V$_{3}$Pd$_{2}$ [I4/mmm], with the lattice vectors of V$_{3}$Au$_{2}$ by r2SCAN → density of states within about 0.2 eV of the Fermi level 0.901 states/eV per atom
Co$_{3}$Ga$_{2}$Ge [Cmmm], sheared by +1.2% between the [100] and [001] axes by HSE06 → density of states within about 0.2 eV of the Fermi level 0.278 states/eV per atom, spin polarisation near the Fermi level -4.72 %, largest spin moment on one atom 1.032 μB, energy relative to the unstrained cell 0.444 meV/atom, shear stress 0.986 GPa
Ge$_{2}$SiC [Pmm2], +3% isotropic strain within the (001) plane by HSE06 → density of states within about 0.2 eV of the Fermi level 0.174 states/eV per atom, mean Fermi velocity 9.905 10⁵ m/s
CaRuRhP$_{2}$ [I$\bar{4}$m2], with the lattice vectors of SrRuRhP$_{2}$ by r²SCAN-L → density of states within about 0.2 eV of the Fermi level 0.333 states/eV per atom
Ti$_{3}$C$_{2}$N [I4/mmm], with the lattice vectors of Zr$_{3}$C$_{2}$N by PBEsol → density of states within about 0.2 eV of the Fermi level 0.362 states/eV per atom
Au5InSb [P4/mmm] by BEEF-vdW → density of states within about 0.2 eV of the Fermi level 0.340 states/eV per atom
LaAgZnAl$_{2}$ [I$\bar{4}$m2] by r2SCAN → density of states within about 0.2 eV of the Fermi level 0.383 states/eV per atom, Drude plasma energy (mean over directions) 5.377 eV, Drude plasma energy (in the basal plane) 5.131 eV, Drude plasma energy (along c) 5.838 eV, resistivity times mean free path, ρλ (mean over directions) 13.84 10⁻¹⁶ Ω m², resistivity times mean free path, ρλ (in the basal plane) 15.29 10⁻¹⁶ Ω m²
BaPtSn [P$\bar{6}$m2] by r2SCAN → density of states within about 0.2 eV of the Fermi level 0.861 states/eV per atom, mean Fermi velocity 3.947 10⁵ m/s
LaHf3 [P-6m2] by HSEsol → density of states within about 0.2 eV of the Fermi level 0.791 states/eV per atom, mean Fermi velocity 3.295 10⁵ m/s
Y$_{2}$Au$_{2}$Al [Cmmm] by HSE06 → density of states within about 0.2 eV of the Fermi level 0.469 states/eV per atom
WCu$_{2}$ [P6/mmm], with the lattice vectors of TiCu$_{2}$ by HSE06 → density of states within about 0.2 eV of the Fermi level 0.772 states/eV per atom
Zr$_{2}$InAl [P4/mmm], -0.5% isotropic strain within the (100) plane by r2SCAN → density of states within about 0.2 eV of the Fermi level 0.629 states/eV per atom, mean Fermi velocity 4.254 10⁵ m/s, energy relative to the unstrained cell 0.707 meV/atom, mean in-plane stress, positive in tension -1.059 GPa
MoRu$_{7}$ [P$\bar{6}$m2] by LDA → density of states within about 0.2 eV of the Fermi level 0.878 states/eV per atom
ScAgZnAl [F$\bar{4}$3m] by PBEsol+SOC → density of states within about 0.2 eV of the Fermi level 0.303 states/eV per atom, mean Fermi velocity 7.906 10⁵ m/s
ZrTiSb [P4/nmm] by PBEsol → density of states within about 0.2 eV of the Fermi level 0.662 states/eV per atom, shear modulus (Hill average) 44.75 GPa, Young's modulus (Hill average) 120.2 GPa, elastic constant C11 162.2 GPa, elastic constant C12 127.2 GPa, elastic constant C13 86.64 GPa
HfTi$_{2}$SSe$_{5}$ [P3m1] by r²SCAN+D3(BJ) → density of states within about 0.2 eV of the Fermi level 0.144 states/eV per atom